Calculated properties

[r²SCAN+rVV10] isolated In atom on suspended defect-free graphene, strained 6% biaxially in tension, where it lands: Q_B(In) = 0.71 e, r_min(In–C) = 2.82 Å
[r2SCAN] hexagonal TaSi₂ [P6₂22, #180], indium interstitial migration: q_Bader(In) at the transition state = -0.29 e, local magnetic moment on In in the transition state = 0 Bohr magnetons, V_rel (saddle point) = 29.2 Å³, minimum In-Si distance at the transition state = 2.37 Å, minimum In-Ta distance at the transition state = 2.62 Å
[r²SCAN on r²SCAN+rVV10 geometries] (111)-oriented bixbyite In₂O₃ with a bare surface, surface In atom (bonded to 5 O, and to F of the adsorbate; 1.2 Å below the adsorbate-free surface's top heavy atom; one of 2 alike) beside reacted WF6 (split into F5W (on In and O) and F (on In)), coverage 0.56 per nm² (remark: other products may be lower): Bader charge on In in the ground state = 1.95 e, Bader charge on In in the core-hole state, including the charge of the hole = 2.39 e, full span of initial-state In 3d5/2 XPS shifts within the set of like atoms (highest − lowest) = 0.20 eV
[r2SCAN] interstitial In atom in densified a-SiO₂, charge +3, mean over cells' lowest sites (remark: the glass is a bond-switching model): Q_B(In) = 2.06 e, net spin moment = 0.0 Bohr magnetons
[r2SCAN] wurtzite GaN, substitutional indium on the gallium site paired with a beryllium interstitial, charge +2, atom: In with 4 N at 2.09 to 2.21 Å, part of the defect: ground-state Bader charge of In = 1.57 e
[r²SCAN on r²SCAN+rVV10 geometries] bare InP(110) surface, In atom (in C2H6In; bonded to 2 C, and to P and In of the surface) of reacted InMe3 (split into C2H6In (on In and P) and CH3 (on P)), coverage 0.68 per nm² (remark: other products may be lower): Bader charge on In in the ground state = 0.90 e, Bader charge on In in the core-hole state, including the charge of the hole = 1.04 e, adsorbate's uptake of Bader electrons in response to core ionisation (overstates the charge transfer) = 0.63
[r2SCAN] tetragonal W₂N [I4₁/amd, #141], indium interstitial migration: q_Bader(In) at the transition state = 0.27 e, local magnetic moment on In in the transition state = 0 Bohr magnetons, V_rel (saddle point) = 31.7 Å³, minimum In-N distance at the transition state = 2.37 Å, minimum In-W distance at the transition state = 2.42 Å
[r²SCAN+rVV10] one In atom on free-standing monolayer 1H-MoS2 with one S vacancy in the upper face, at 2% biaxial tension, where it lands from above: Q_B(In) = 0.52 e, Hirshfeld-partitioned spin magnetization on In = 0.03 Bohr magnetons, net spin moment = 1 Bohr magnetons, r_min(In–S) = 3.31 Å, r_min(In–Mo) = 3.39 Å